Relaxed structures from a DFT study of Pd on In's site in InAl3P4 (P-43m)

They can include metastable forms and reference structures, such as a clean host or a free molecule. Learned potentials proposed many of the starting structures, and made any amorphous part.

A periodic cell (Al18In5P24Pd, charge -1, net moment 2 μB), relaxed in DD-RSH-CAM:
48
Lattice="-5.5794 -5.5794 5.5794 -5.5794 5.5794 5.5794 -5.5794 0 -11.1589" pbc="T T T"
P -7.041 1.469 -7.034
Al -8.408 -2.839 -5.59
In -5.58 0 -5.589
Al -8.384 2.846 -5.618
P -9.802 -4.239 -4.261
P -12.596 -1.459 -4.139
P -7.058 -1.469 -4.144
P -9.702 1.498 -4.136
Al -11.149 -2.854 -2.858
Al -5.593 -2.785 -2.796
Al -13.921 0.005 -2.815
Al -8.381 0.01 -2.811
Al -11.189 2.867 -2.845
Al -2.748 0.019 -2.733
P -7.055 -4.132 -1.476
P -9.705 -1.483 -1.493
P -4.13 -1.457 -1.462
P -15.252 -1.338 -1.452
P -12.595 1.483 -1.49
P -7.033 1.451 -1.457
P -9.692 4.13 -1.473
Al -8.369 -2.788 -0.002
In -11.159 -0.002 -0.035
In -5.573 -0.004 0.025
Al -8.366 2.799 -0.002
P -1.476 -1.327 1.44
P -9.685 -4.133 1.471
P -12.605 -1.453 1.453
P -7.028 -1.482 1.487
P -9.701 1.453 1.452
P -4.141 1.482 1.484
P -7.042 4.133 1.467
Al -13.988 0.017 2.727
Al -11.145 -2.784 2.789
Al -8.354 0.01 2.804
Al -2.814 0.005 2.808
Al -5.548 2.865 2.838
Al -5.588 -2.855 2.854
P -9.678 -1.468 4.137
P -4.138 -1.462 4.132
P -7.036 1.499 4.131
P -6.94 -4.236 4.26
Al -8.33 -2.835 5.585
In -11.156 0.002 5.579
In -5.577 0.015 5.574
Al -8.35 2.85 5.615
Pd -5.575 5.434 5.57
P -9.696 1.47 7.029

A periodic cell (Al18In5P24Pd, charge -2, net moment 1 μB), relaxed in DD-RSH-CAM:
48
Lattice="-5.5794 -5.5794 5.5794 -5.5794 5.5794 5.5794 -5.5794 0 -11.1589" pbc="T T T"
P -7.073 1.473 -7.044
In -5.612 0.002 -5.611
Al -8.419 2.872 -5.636
Al -8.432 -2.878 -5.546
P -9.747 -4.262 -4.159
P -7.058 -1.47 -4.142
P -9.71 1.498 -4.137
Al -11.127 -2.873 -2.848
Al -5.589 -2.777 -2.782
Al -13.935 -0.034 -2.793
Al -8.383 0.014 -2.815
Al -2.778 0.032 -2.792
Al -11.212 2.867 -2.845
P -9.71 -1.463 -1.482
P -4.114 -1.452 -1.469
P -12.608 1.472 -1.477
P -7.033 1.456 -1.463
P -9.701 4.119 -1.463
P -7.018 -4.124 -1.431
Al -8.369 -2.771 -0.001
In -11.168 0.001 -0.019
In -5.565 -0.001 0.013
Al -8.367 2.799 -0.002
P -9.72 -4.125 1.429
P -1.415 -1.307 1.412
P -7.024 -1.464 1.478
P -12.623 -1.449 1.462
P -9.702 1.458 1.46
P -4.127 1.471 1.471
P -7.035 4.122 1.456
Al -5.608 -2.876 2.844
Al -11.15 -2.776 2.776
Al -13.959 0.034 2.787
Al -8.352 0.013 2.809
Al -2.799 -0.034 2.784
Al -5.525 2.865 2.835
P -9.676 -1.474 4.134
P -4.138 -1.49 4.137
P -7.028 1.499 4.13
P -6.989 -4.267 4.158
Al -8.302 -2.877 5.541
In -11.122 0.001 5.601
In -5.578 -0.003 5.574
Al -8.318 2.871 5.63
Pd -5.574 5.569 5.574
P -7.016 -1.488 7.016
P -9.665 1.472 7.037
P -9.738 -1.314 9.731

A periodic cell (Al18In5P24Pd, charge -3), relaxed in DD-RSH-CAM:
48
Lattice="-5.5794 -5.5794 5.5794 -5.5794 5.5794 5.5794 -5.5794 0 -11.1589" pbc="T T T"
P -7.047 1.456 -7.065
Al -8.425 2.833 -5.66
In -5.584 0.011 -5.614
Al -8.444 -2.848 -5.535
P -9.794 -4.204 -4.207
P -12.514 4.207 -4.217
P -7.035 -1.451 -4.139
P -9.708 1.475 -4.133
Al -11.122 -2.846 -2.86
Al -5.582 -2.768 -2.776
Al -8.381 0.01 -2.809
Al -11.235 2.828 -2.844
Al -14.008 -0.064 -2.726
Al -2.716 0.064 -2.734
P -7.04 -4.126 -1.451
P -4.086 -1.46 -1.464
P -9.714 -1.448 -1.461
P -12.639 1.458 -1.454
P -7.031 1.462 -1.463
P -9.703 4.114 -1.483
Al -8.368 -2.768 0
In -11.188 0.002 -0.005
In -5.544 0.002 -0.004
Al -8.369 2.811 -0.003
P -9.699 -4.127 1.449
P -4.096 1.459 1.448
P -12.649 -1.457 1.456
P -7.018 -1.445 1.456
P -9.705 1.463 1.46
P -7.034 4.113 1.477
Al -2.728 -0.066 2.718
Al -14.018 0.065 2.728
Al -11.157 -2.768 2.77
Al -8.355 0.009 2.803
Al -5.501 2.827 2.837
Al -5.613 -2.846 2.854
P -9.701 -1.453 4.131
P -4.108 -1.461 4.109
P -7.031 1.478 4.127
P -6.941 -4.202 4.201
P -4.215 4.201 4.207
Al -8.29 -2.846 5.53
In -11.153 0.01 5.606
In -5.579 -0.026 5.574
Al -8.311 2.835 5.656
P -7.045 -1.458 7.044
P -9.691 1.456 7.058
Pd -11.155 -0.001 11.151

A periodic cell (Al18In5P24Pd, charge +3), relaxed in DD-RSH-CAM:
48
Lattice="-5.5794 -5.5794 5.5794 -5.5794 5.5794 5.5794 -5.5794 0 -11.1589" pbc="T T T"
Al -8.362 0.098 -8.365
P -7.067 1.503 -6.987
Al -8.358 -2.78 -5.672
Pd -11.165 -5.563 -5.569
In -5.593 -0.001 -5.538
Al -8.382 2.824 -5.483
P -9.802 -4.218 -4.229
P -7.08 -1.504 -4.134
P -9.687 1.429 -4.12
Al -11.243 -2.784 -2.788
Al -2.795 -0.075 -2.786
Al -8.355 -0.027 -2.783
Al -11.05 2.823 -2.815
Al -5.564 2.76 -2.772
P -7.07 -4.136 -1.504
P -9.685 -1.523 -1.502
P -4.175 -1.45 -1.462
P -7.035 1.439 -1.452
P -12.577 1.512 -1.514
P -15.383 -1.329 -1.351
P -9.7 4.148 -1.426
In -11.125 -0.006 -0.055
Al -8.365 -2.827 -0.003
In -5.602 -0.001 0.042
Al -8.367 2.77 -0.006
P -1.373 -1.347 1.362
P -9.695 1.442 1.445
P -7.036 4.151 1.417
P -9.666 -4.135 1.494
P -7.04 -1.517 1.49
P -12.557 -1.446 1.451
P -4.16 1.516 1.515
Al -5.497 -2.786 2.779
Al -13.937 -0.078 2.777
Al -8.378 -0.031 2.773
Al -11.174 2.76 2.761
Al -5.69 2.828 2.809
P -9.653 -1.511 4.122
P -4.089 -1.425 4.083
P -7.05 1.427 4.113
P -6.933 -4.221 4.227
In -11.136 -0.006 5.525
Al -8.355 2.819 5.477
In -5.577 0.008 5.574
Al -8.373 -2.782 5.667
P -9.674 1.499 6.985
P -7.068 -1.417 7.07
Al -8.373 0.1 8.36

A periodic cell (Al18In5P24Pd, charge -1), relaxed in DD-RSH-CAM:
48
Lattice="-5.5794 -5.5794 5.5794 -5.5794 5.5794 5.5794 -5.5794 0 -11.1589" pbc="T T T"
P -7.105 1.505 -7.019
Al -8.434 -2.922 -5.562
In -5.645 -0.002 -5.606
Al -8.425 2.928 -5.608
P -12.575 -1.518 -4.162
P -7.092 -1.496 -4.151
P -9.73 -4.369 -4.142
P -9.716 1.522 -4.146
Al -11.137 -2.916 -2.852
Al -13.87 0.009 -2.857
Al -11.182 2.92 -2.852
Al -5.6 -2.788 -2.794
Al -8.394 0.013 -2.824
Al -2.83 -0.007 -2.841
P -9.711 -1.492 -1.508
P -4.148 -1.445 -1.474
P -7.037 1.444 -1.467
P -12.579 1.498 -1.51
P -7.001 -4.127 -1.419
P -9.697 4.129 -1.437
Al -8.369 -2.78 -0.002
In -11.148 0.003 -0.042
In -5.584 0 0.035
Al -8.367 2.779 -0.002
P -9.736 -4.128 1.416
P -1.45 -1.198 1.449
P -7.037 4.132 1.431
P -7.023 -1.494 1.502
P -12.589 -1.441 1.465
P -9.697 1.446 1.465
P -4.157 1.498 1.503
Al -5.598 -2.916 2.848
Al -11.14 -2.787 2.786
Al -13.906 -0.006 2.835
Al -8.341 0.012 2.817
Al -2.865 0.011 2.849
Al -5.552 2.92 2.844
P -7.01 -4.37 4.14
P -9.643 -1.499 4.141
P -7.022 1.524 4.138
P -4.157 -1.52 4.155
Al -8.301 -2.919 5.556
In -11.088 -0.003 5.595
In -5.578 0.009 5.573
Al -8.312 2.928 5.602
Pd -5.578 5.544 5.576
P -9.632 1.504 7.013
P -9.704 -1.202 9.701

A periodic cell (Al18In5P24Pd, charge +1, net moment 2 μB), relaxed in DD-RSH-CAM:
48
Lattice="-5.5794 -5.5794 5.5794 -5.5794 5.5794 5.5794 -5.5794 0 -11.1589" pbc="T T T"
P -7.081 1.501 -7.002
Al -8.395 -2.844 -5.62
In -5.614 -0.002 -5.57
Al -8.4 2.868 -5.544
P -9.762 -4.275 -4.173
P -12.614 -1.464 -4.122
P -7.082 -1.501 -4.143
P -9.701 1.472 -4.133
Al -11.191 -2.84 -2.814
Al -8.374 -0.009 -2.804
Al -2.809 -0.044 -2.81
Al -5.565 2.776 -2.781
Al -11.114 2.865 -2.834
P -7.038 -4.133 -1.466
P -9.698 -1.505 -1.501
P -4.158 -1.45 -1.467
P -7.037 1.439 -1.459
P -12.579 1.504 -1.511
P -9.7 4.135 -1.434
Al -8.368 -2.808 -0.002
In -11.137 -0.002 -0.045
In -5.593 -0.003 0.036
Al -8.366 2.775 -0.003
P -1.411 -1.278 1.404
P -7.032 4.14 1.426
P -9.7 -4.135 1.46
P -7.033 -1.507 1.495
P -12.578 -1.445 1.458
P -9.696 1.441 1.454
P -4.157 1.502 1.503
Al -5.546 -2.845 2.813
Al -13.927 -0.043 2.804
Al -8.361 -0.01 2.795
Al -2.819 0.059 2.817
Al -11.173 2.775 2.773
Al -5.62 2.863 2.823
P -9.653 -1.502 4.133
P -4.12 -1.467 4.116
P -7.035 1.472 4.125
P -6.984 -4.28 4.18
Al -8.335 2.866 5.536
Pd -5.577 -5.574 5.578
Al -8.341 -2.841 5.615
In -11.117 -0.001 5.558
In -5.578 0.007 5.574
P -9.655 1.501 7.001
Al -8.337 0.057 8.336
P -9.747 -1.284 9.746

A periodic cell (Al18In5P24Pd, net moment 1 μB), relaxed in DD-RSH-CAM with forces of up to 0.15 eV/Å left:
48
Lattice="-5.5794 -5.5794 5.5794 -5.5794 5.5794 5.5794 -5.5794 0 -11.1589" pbc="T T T"
P -7.089 1.492 -7.011
Al -8.435 -2.892 -5.606
In -5.623 -0.008 -5.58
Al -8.407 2.893 -5.594
P -9.826 -4.348 -4.254
P -7.101 -1.508 -4.159
P -9.719 1.508 -4.147
Al -11.175 -2.896 -2.859
Al -11.174 2.901 -2.852
Al -5.613 -2.805 -2.81
Al -8.397 -0.002 -2.825
Al -2.79 -0.029 -2.78
Al -5.571 2.775 -2.789
P -7.059 -4.145 -1.477
P -9.716 -1.514 -1.52
P -4.167 -1.456 -1.475
P -15.234 -1.237 -1.5
P -7.05 1.433 -1.464
P -12.585 1.5 -1.519
P -9.711 4.13 -1.449
In -11.154 -0.01 -0.057
Al -8.381 -2.806 -0.008
In -5.601 -0.013 0.037
Al -8.378 2.776 -0.008
P -9.709 1.435 1.449
P -7.046 4.133 1.43
P -9.703 -4.146 1.461
P -12.592 -1.451 1.456
P -7.04 -1.517 1.503
P -1.522 -1.228 1.478
P -4.175 1.499 1.501
Al -5.583 -2.897 2.845
Al -13.971 -0.028 2.763
Al -8.361 -0.003 2.806
Al -5.585 2.9 2.832
Al -2.894 0.044 2.87
P -9.658 -1.51 4.138
P -4.169 -1.497 4.147
P -7.042 1.509 4.128
P -6.941 -4.349 4.241
Al -8.324 -2.889 5.589
In -11.131 -0.007 5.557
In -5.59 0.02 5.568
Al -8.351 2.893 5.578
Pd -5.59 5.319 5.567
P -7.007 -1.496 6.995
P -9.671 1.491 6.997
Al -8.284 0.04 8.271
